SevenNet-l3i5 (machine-learned potential) predicts that trigonal Ga4P2AsSb (#156) has a G_Hill of 29.66 GPa, a Young's modulus (Voigt–Reuss–Hill average) of 76.13 GPa, a stiffness matrix element C11 of 101.2 GPa, a stiffness matrix element C12 of 41.39 GPa, a stiffness matrix element C13 of 33.24 GPa and a stiffness matrix element C33 of 108.5 GPa.
rigid-ion Morse (force field) predicts that perovskite MgGeO3 (#62) has a G_Hill of 125.9 GPa, a Young's modulus (Voigt–Reuss–Hill average) of 317.1 GPa, a Voigt-Reuss-Hill Poisson ratio ν_VRH of 0.259, a polycrystalline longitudinal elastic wave velocity vl of 8.693 km/s, a transverse wave speed cT in a polycrystalline solid of 4.957 km/s and a θD from the mean sound velocity of 777.4 K. Experimentally, MgGeO3 (ilmenite structure, R-3) has a longitudinal speed of sound of 7.97 km/s (polycrystal) and a transverse speed of sound of 4.21 km/s (polycrystal).
SevenNet-l3i5 (machine-learned potential) predicts that tetragonal WAs2 (#140) has a G_Hill of 52.78 GPa, a Young's modulus (Voigt–Reuss–Hill average) of 142.6 GPa, a stiffness matrix element C11 of 239.5 GPa, a stiffness matrix element C12 of 141.8 GPa, a stiffness matrix element C13 of 108.3 GPa and a stiffness matrix element C33 of 239.0 GPa.
GFN1-xTB (tight binding) predicts that tetragonal Be4ZnSe5 (#119) has a G_Hill of 51.99 GPa, a Young's modulus (Voigt–Reuss–Hill average) of 127.3 GPa, a stiffness matrix element C11 of 160.5 GPa, a stiffness matrix element C12 of 18.98 GPa, a stiffness matrix element C13 of 51.78 GPa and a stiffness matrix element C33 of 128.1 GPa.